Simulation summary

Compound & Space group & Case & Theory & Remark & Result \\
\hline
BaTi$_3$Nb$_4$O$_{17}$ & Cmcm, #63 & Li interstitial defect ($\mathrm{Li_{i}}$) & r2SCAN meta-GGA & may include the filling of a band & Li binding energy (one added atom) 1.32 eV; voltage for inserting one lithium atom 1.32 V \\
Ga$_2$MoO$_6$ & P4$_2$/mnm, #136 & Li interstitial defect ($\mathrm{Li_{i}}$) & r2SCAN meta-GGA & may include the filling of a band & Li binding energy (one added atom) 2.37 eV; voltage for inserting one lithium atom 2.37 V \\
HfZr$_5$C$_6$ & C2/m, #12 & Li interstitial defect ($\mathrm{Li_{i}}$) & r2SCAN meta-GGA & - & Li binding energy (one added atom) -3.14 eV; voltage for inserting one lithium atom -3.14 V; ΔV$_{rel}$(Li_i) 7.7 Å^3; total magnetic moment of the cell with one extra Li atom relative to the pristine cell 0.00 μB \\
GdInO$_3$ & P6$_3$cm, #185 & Li interstitial defect ($\mathrm{Li_{i}}$) & r2SCAN meta-GGA & may include the filling of a band & Li binding energy (one added atom) -0.06 eV; voltage for inserting one lithium atom -0.06 V \\
HgZn$_2$O$_3$ & Fdd2, #43 & Li interstitial defect ($\mathrm{Li_{i}}$) & r2SCAN meta-GGA & - & Li binding energy (one added atom) 2.21 eV; voltage for inserting one lithium atom 2.21 V; ΔV$_{rel}$(Li_i) 6.4 Å^3; total magnetic moment of the cell with one extra Li atom relative to the pristine cell 0.00 μB \\
PdAs$_2$O$_6$ & P$\bar{3}$1m, #162 & Li interstitial defect ($\mathrm{Li_{i}}$) & DFT (PBEsol) & - & Li binding energy (one added atom) 2.01 eV; voltage for inserting one lithium atom 2.01 V; ΔV$_{rel}$(Li_i) 10.8 Å^3; total magnetic moment of the cell with one extra Li atom relative to the pristine cell 0.41 μB \\
MgHg2Te3 & Cc & interstitial Li & r²SCAN+rVV10 & - & Li binding energy (one added atom) 0.52 eV; voltage for inserting one lithium atom 0.52 V; ΔV$_{rel}$(Li_i) 20.1 Å^3; total magnetic moment of the cell with one extra Li atom relative to the pristine cell 0.00 μB \\
LuBiO$_2$ & R$\bar{3}$m, #166 & Li interstitial defect ($\mathrm{Li_{i}}$) & r2SCAN meta-GGA & - & Li binding energy (one added atom) 0.29 eV; voltage for inserting one lithium atom 0.29 V; ΔV$_{rel}$(Li_i) 8.5 Å^3; total magnetic moment of the cell with one extra Li atom relative to the pristine cell 0.00 μB \\
Ba3Zr2O7 & I4/mmm & interstitial Li & SCAN & may include the filling of a band & Li binding energy (one added atom) -1.57 eV; voltage for inserting one lithium atom -1.57 V \\
Hg$_2$CdSe$_3$ & Cc, #9 & Li interstitial defect ($\mathrm{Li_{i}}$) & r²SCAN+rVV10 & - & Li binding energy (one added atom) 1.21 eV; voltage for inserting one lithium atom 1.21 V; ΔV$_{rel}$(Li_i) 15.7 Å^3; total magnetic moment of the cell with one extra Li atom relative to the pristine cell 0.00 μB \\
alpha-PbO2 & Pbcn & interstitial Li & r2SCAN meta-GGA & - & Li binding energy (one added atom) 3.74 eV; voltage for inserting one lithium atom 3.74 V; ΔV$_{rel}$(Li_i) 10.6 Å^3; total magnetic moment of the cell with one extra Li atom relative to the pristine cell 0.00 μB \\
HfZr5C4 & C2/m & interstitial Li & r2SCAN meta-GGA & - & Li binding energy (one added atom) -2.80 eV; voltage for inserting one lithium atom -2.80 V; ΔV$_{rel}$(Li_i) 11.2 Å^3; total magnetic moment of the cell with one extra Li atom relative to the pristine cell 0.69 μB \\
ZrO2 & Pca21 & interstitial Li & r2SCAN meta-GGA & - & Li binding energy (one added atom) -1.39 eV; voltage for inserting one lithium atom -1.39 V; ΔV$_{rel}$(Li_i) 7.2 Å^3; total magnetic moment of the cell with one extra Li atom relative to the pristine cell 1 μB \\
Ni31Si12 & P321 & interstitial Li & r2SCAN meta-GGA & with one Ni atom pushed out of its site, with the framework broken & Li binding energy (one added atom) -0.07 eV \\
ordered Mg$_{0.5}$Hg$_{0.5}$Se$_{0.5}$S$_{0.5}$ & R3m, #160 & Li interstitial defect ($\mathrm{Li_{i}}$) & r²SCAN+rVV10 & may include the filling of a band & Li binding energy (one added atom) 0.65 eV; voltage for inserting one lithium atom 0.65 V \\
ordered Mg$_{0.25}$Cd$_{0.75}$Te & P$\bar{4}$3m, #215 & Li interstitial defect ($\mathrm{Li_{i}}$) & r²SCAN+rVV10 & - & Li binding energy (one added atom) -0.16 eV; voltage for inserting one lithium atom -0.16 V; ΔV$_{rel}$(Li_i) 21.4 Å^3; total magnetic moment of the cell with one extra Li atom relative to the pristine cell 0.00 μB \\
Hf$_3$Zr$_6$O & Cmc2$_1$, #36 & Li interstitial defect ($\mathrm{Li_{i}}$) & r2SCAN meta-GGA & - & Li binding energy (one added atom) -2.43 eV; voltage for inserting one lithium atom -2.43 V; ΔV$_{rel}$(Li_i) 11.7 Å^3; total magnetic moment of the cell with one extra Li atom relative to the pristine cell 0.00 μB \\
Sc$_4$In$_2$O$_9$ & P$\bar{3}$c1, #165 & Li interstitial defect ($\mathrm{Li_{i}}$) & r2SCAN meta-GGA & may include the filling of a band & Li binding energy (one added atom) -1.18 eV; voltage for inserting one lithium atom -1.18 V \\
Ba$_3$CaRu$_2$O$_9$ & P6$_3$/mmc, #194 & Li interstitial defect ($\mathrm{Li_{i}}$) & r2SCAN meta-GGA & - & Li binding energy (one added atom) 1.09 eV; voltage for inserting one lithium atom 1.09 V; ΔV$_{rel}$(Li_i) 6.3 Å^3; total magnetic moment of the cell with one extra Li atom relative to the pristine cell 1 μB \\
NbIrGe & Pnma, #62 & Li interstitial defect ($\mathrm{Li_{i}}$) & r2SCAN meta-GGA & - & Li binding energy (one added atom) -2.75 eV; voltage for inserting one lithium atom -2.75 V; ΔV$_{rel}$(Li_i) 10.6 Å^3; total magnetic moment of the cell with one extra Li atom relative to the pristine cell 0.00 μB \\
ZnHfN$_2$ & P3m1, #156 & Li interstitial defect ($\mathrm{Li_{i}}$) & r2SCAN meta-GGA & may include the filling of a band & Li binding energy (one added atom) -0.84 eV; voltage for inserting one lithium atom -0.84 V \\
Hf$_4$N$_3$ & R3m, #160 & Li interstitial defect ($\mathrm{Li_{i}}$) & r2SCAN meta-GGA & - & Li binding energy (one added atom) -2.75 eV; voltage for inserting one lithium atom -2.75 V; ΔV$_{rel}$(Li_i) 9.7 Å^3; total magnetic moment of the cell with one extra Li atom relative to the pristine cell -2.72 μB \\
Ca$_2$SnO$_4$ & Pbam, #55 & Li interstitial defect ($\mathrm{Li_{i}}$) & r2SCAN meta-GGA & may include the filling of a band & Li binding energy (one added atom) -1.18 eV; voltage for inserting one lithium atom -1.18 V \\
Zr$_5$Al$_3$N & P6$_3$/mcm, #193 & Li interstitial defect ($\mathrm{Li_{i}}$) & r2SCAN meta-GGA & - & Li binding energy (one added atom) -1.93 eV; voltage for inserting one lithium atom -1.93 V; ΔV$_{rel}$(Li_i) 12.8 Å^3; total magnetic moment of the cell with one extra Li atom relative to the pristine cell 0.00 μB \\